Task: estimate the r²SCAN result for intermetallic Ag9ZnIn2 [P4/mmm].
Answer: bare intraband plasma frequency ħω_p 7.62 eV, smallest principal Drude plasma energy ħω_p 6.84 eV, plasmonic figure of merit −ε′/ε″ at 633 nm 2.8, opaque-surface solar absorptance α_sol 15 %, daylight transmittance of a 10 nm film 37 % and hyperbolic bandwidth 0.00 eV

Task: estimate the r²SCAN result for ScTi2V [P4/mmm].
Answer: bare intraband plasma frequency ħω_p 2.91 eV, smallest principal Drude plasma energy ħω_p 2.83 eV, lowest plasmon energy 8.35 eV, opaque-surface solar absorptance α_sol 47 %, daylight transmittance of a 10 nm film 23 % and hyperbolic bandwidth 0.00 eV

Q: What does r²SCAN give for intermetallic Co3Pd5 [P4/mmm]?
A: The bare intraband plasma frequency ħω_p is 6.36 eV, the smallest principal Drude plasma energy ħω_p is 5.67 eV, the plasmonic figure of merit −ε′/ε″ at 633 nm is 0.59, the opaque-surface solar absorptance α_sol is 29 %, the daylight transmittance of a 10 nm film is 21 % and the hyperbolic bandwidth is 0.00 eV.

Q: What does r²SCAN give for intermetallic Sc2Ag8Zn [C2/m]?
A: The bare intraband plasma frequency ħω_p is 4.46 eV, the smallest principal Drude plasma energy ħω_p is 4.11 eV, the lowest plasmon energy is 9.27 eV, the plasmonic figure of merit −ε′/ε″ at 633 nm is 0.23, the opaque-surface solar absorptance α_sol is 39 % and the daylight transmittance of a 10 nm film is 31 %.

Task: estimate the r2SCAN+rVV10 result for La3SbTe2 [Immm].
Answer: bare intraband plasma frequency ħω_p 4.29 eV, smallest principal Drude plasma energy ħω_p 4.19 eV, lowest plasmon energy 10.60 eV, opaque-surface solar absorptance α_sol 60 %, daylight transmittance of a 10 nm film 60 % and hyperbolic bandwidth 0.00 eV

Task: estimate the r²SCAN result for Cu3SbS2 [C2/m].
Answer: bare intraband plasma frequency ħω_p 3.27 eV, smallest principal Drude plasma energy ħω_p 2.07 eV, lowest plasmon energy 17.53 eV, opaque-surface solar absorptance α_sol 53 %, daylight transmittance of a 10 nm film 42 % and hyperbolic bandwidth 0.00 eV

Q: What does r²SCAN give for intermetallic EuMgCdTl [F-43m]?
A: The bare intraband plasma frequency ħω_p is 4.41 eV, the lowest plasmon energy is 9.18 eV, the plasmonic figure of merit −ε′/ε″ at 633 nm is 0.96, the opaque-surface solar absorptance α_sol is 31 %, the daylight transmittance of a 10 nm film is 29 % and the absorptive part ε2 of the interband dielectric function averaged from 800 to 2500 nm is 48.

Q: What does r²SCAN give for the hafnium tantalum phosphide HfTa2P [Cmcm]?
A: The bare intraband plasma frequency ħω_p is 3.93 eV, the smallest principal Drude plasma energy ħω_p is 3.70 eV, the lowest plasmon energy is 20.59 eV, the opaque-surface solar absorptance α_sol is 46 %, the daylight transmittance of a 10 nm film is 23 % and the hyperbolic bandwidth is 0.00 eV.

Task: estimate the r²SCAN result for Y4SiS3 [Pm-3m].
Answer: bare intraband plasma frequency ħω_p 4.35 eV, lowest plasmon energy 17.31 eV, opaque-surface solar absorptance α_sol 52 %, daylight transmittance of a 10 nm film 57 % and absorptive part ε2 of the interband dielectric function averaged from 800 to 2500 nm 13

Q: What does r²SCAN give for intermetallic LaPdSn3 [I4mm]?
A: The bare intraband plasma frequency ħω_p is 4.14 eV, the smallest principal Drude plasma energy ħω_p is 2.43 eV, the lowest plasmon energy is 12.60 eV, the plasmonic figure of merit −ε′/ε″ at 633 nm is 0.13, the opaque-surface solar absorptance α_sol is 38 % and the daylight transmittance of a 10 nm film is 18 %.

Task: estimate the r²SCAN result for intermetallic SrZrRh [P4/nmm].
Answer: bare intraband plasma frequency ħω_p 2.93 eV, smallest principal Drude plasma energy ħω_p 1.15 eV, lowest plasmon energy 11.36 eV, opaque-surface solar absorptance α_sol 51 %, daylight transmittance of a 10 nm film 35 % and hyperbolic bandwidth 0.17 eV

Task: estimate the r²SCAN result for FeB-type hafnium monosilicide.
Answer: bare intraband plasma frequency ħω_p 2.98 eV, lowest plasmon energy 19.21 eV, opaque-surface solar absorptance α_sol 45 %, daylight transmittance of a 10 nm film 26 %, hyperbolic bandwidth 0.00 eV and absorptive part ε2 of the interband dielectric function averaged from 800 to 2500 nm 41